FeLa<sub>2</sub>O<sub>6</sub>Pd in C2/m, no. 12; r2SCAN+U shifted to the HSE06 gap; refractive index at long wavelengths 2.54; electronic permittivity 6.45; refractive index at 589 nm 2.94; birefringence at long wavelengths 0.152; birefringence at 589 nm 0.353; onset of direct absorption at 1 per μm 1.95 eV
CrF<sub>8</sub>Sr<sub>2</sub> in C2/m, no. 12; r2SCAN+U shifted to the HSE06 gap; refractive index at long wavelengths 1.53; electronic permittivity 2.35; refractive index at 589 nm 1.55; birefringence at long wavelengths 0.092; birefringence at 589 nm 0.108; Abbe number 33
AgNbWO6 in P-31c; r2SCAN shifted to the HSE06 gap; refractive index at long wavelengths 2.34; electronic permittivity 5.50; refractive index at 589 nm 2.49; birefringence at long wavelengths 0.116; birefringence at 589 nm 0.105; Abbe number 11
Lu<sub>2</sub>O<sub>4</sub>Pd in Cmce, no. 64; r2SCAN shifted to the HSE06 gap; refractive index at long wavelengths 2.32; electronic permittivity 5.38; refractive index at 589 nm 2.48; birefringence at long wavelengths 0.401; birefringence at 589 nm 0.576; onset of direct absorption at 1 per μm 2.83 eV
CsLaCuCl6 in C2; r2SCAN+rVV10 shifted to the HSE06 gap; refractive index at long wavelengths 1.69; electronic permittivity 2.84; refractive index at 589 nm 1.72; birefringence at long wavelengths 0.110; birefringence at 589 nm 0.130; Abbe number 24
CsS<sub>2</sub>Sc in R-3m, no. 166; r2SCAN+rVV10 shifted to the HSE06 gap; refractive index at long wavelengths 2.30; electronic permittivity 5.28; refractive index at 589 nm 2.43; birefringence at long wavelengths 0.084; birefringence at 589 nm 0.115; Abbe number 12
C<sub>13</sub>H<sub>7</sub>ClN<sub>2</sub>O<sub>2</sub> in P-1, no. 2; r2SCAN+rVV10 shifted to the HSE06 gap; refractive index at long wavelengths 1.87; electronic permittivity 3.50; refractive index at 589 nm 1.94; birefringence at long wavelengths 0.513; birefringence at 589 nm 0.597; Abbe number 16
CeCr<sub>2</sub>O<sub>6</sub>V in R3, no. 146; r2SCAN+U shifted to the HSE06 gap; refractive index at long wavelengths 2.21; electronic permittivity 4.87; refractive index at 589 nm 2.36; birefringence at long wavelengths 0.064; birefringence at 589 nm 0.094; onset of direct absorption at 1 per μm 2.31 eV
wurtz-kesterite GeLi<sub>2</sub>Se<sub>4</sub>Zn; r2SCAN shifted to the HSE06 gap; refractive index at long wavelengths 2.33; electronic permittivity 5.43; refractive index at 589 nm 2.48; birefringence at long wavelengths 0.027; birefringence at 589 nm 0.049; Abbe number 11
jokokuite (MnSO<sub>4</sub>·5H<sub>2</sub>O); r2SCAN+U+rVV10 shifted to the HSE06 gap; refractive index at long wavelengths 1.53; electronic permittivity 2.33; refractive index at 589 nm 1.54; birefringence at long wavelengths 0.015; birefringence at 589 nm 0.015; Abbe number 80; vs measured: refractive index = 1.508 (triclinic, at 589 nm)
I<sub>4</sub>K<sub>2</sub>NaRb in P2/m, no. 10; r2SCAN+rVV10 shifted to the HSE06 gap; refractive index at long wavelengths 1.74; electronic permittivity 3.04; refractive index at 589 nm 1.79; birefringence at long wavelengths 0.002; birefringence at 589 nm 0.002; Abbe number 26
AgF<sub>5</sub>Se in Pnma, no. 62; r2SCAN+rVV10 shifted to the HSE06 gap; refractive index at long wavelengths 1.67; electronic permittivity 2.79; refractive index at 589 nm 1.69; birefringence at long wavelengths 0.070; birefringence at 589 nm 0.075; Abbe number 48
Ag2CuNiF6 in P21/c; r2SCAN+U shifted to the HSE06 gap; refractive index at long wavelengths 1.67; electronic permittivity 2.79; refractive index at 589 nm 1.69; birefringence at long wavelengths 0.050; birefringence at 589 nm 0.059; Abbe number 39
CoF<sub>4</sub>Rb in P-1, no. 2; r2SCAN+U shifted to the HSE06 gap; refractive index at long wavelengths 1.52; electronic permittivity 2.30; refractive index at 589 nm 1.54; birefringence at long wavelengths 0.089; birefringence at 589 nm 0.102; Abbe number 32
F<sub>2</sub>Sn in C2/m, no. 12; r2SCAN+rVV10 shifted to the HSE06 gap; refractive index at long wavelengths 1.87; electronic permittivity 3.49; refractive index at 589 nm 1.93; birefringence at long wavelengths 0.156; birefringence at 589 nm 0.196; Abbe number 19
Sc2PaIO8 in Cmmm; r2SCAN shifted to the HSE06 gap+SOC; refractive index at long wavelengths 2.27; electronic permittivity 5.17; refractive index at 589 nm 2.37; birefringence at long wavelengths 0.226; birefringence at 589 nm 0.243; Abbe number 16
BaNiF5 in Immm; r2SCAN+U shifted to the HSE06 gap; refractive index at long wavelengths 1.66; electronic permittivity 2.76; refractive index at 589 nm 1.69; birefringence at long wavelengths 0.112; birefringence at 589 nm 0.122; Abbe number 30
BaSn2F6 in C2/c; r2SCAN shifted to the HSE06 gap; refractive index at long wavelengths 1.79; electronic permittivity 3.21; refractive index at 589 nm 1.85; birefringence at long wavelengths 0.137; birefringence at 589 nm 0.177; Abbe number 20
CaV2O2F8 in C2/m; r2SCAN+rVV10 shifted to the HSE06 gap; refractive index at long wavelengths 1.67; electronic permittivity 2.77; refractive index at 589 nm 1.69; birefringence at long wavelengths 0.202; birefringence at 589 nm 0.215; Abbe number 36
KTl2MnCl6 in P-1; r2SCAN+U+rVV10 shifted to the HSE06 gap; refractive index at long wavelengths 1.94; electronic permittivity 3.76; refractive index at 589 nm 2.08; birefringence at long wavelengths 0.154; birefringence at 589 nm 0.524; onset of direct absorption at 1 per μm 1.91 eV
Cl<sub>5</sub>Cr<sub>3</sub>F in Cmmm, no. 65; r2SCAN+U+rVV10 shifted to the HSE06 gap; refractive index at long wavelengths 1.83; electronic permittivity 3.35; refractive index at 589 nm 1.88; birefringence at long wavelengths 0.062; birefringence at 589 nm 0.050; Abbe number 19
tetragonal KN<sub>3</sub> in I4/mcm, no. 140; r2SCAN shifted to the HSE06 gap; refractive index at long wavelengths 1.74; electronic permittivity 3.01; refractive index at 589 nm 1.77; birefringence at long wavelengths 0.415; birefringence at 589 nm 0.457; Abbe number 28; vs measured: electronic permittivity = 2.3, size of the birefringence = 0.14 (at 589 nm, approximate value)
AgSeTe in P1, no. 1; r2SCAN+rVV10 shifted to the HSE06 gap; refractive index at long wavelengths 3.37; electronic permittivity 11.3; refractive index at 589 nm 4.07; birefringence at long wavelengths 0.784; birefringence at 589 nm 1.638; onset of direct absorption at 1 per μm 0.93 eV
C4N5S3Cl3 in P21/m; r2SCAN+rVV10 shifted to the HSE06 gap; refractive index at long wavelengths 2.16; electronic permittivity 4.65; refractive index at 589 nm 2.43; birefringence at long wavelengths 0.646; birefringence at 589 nm 1.132; onset of direct absorption at 1 per μm 2.41 eV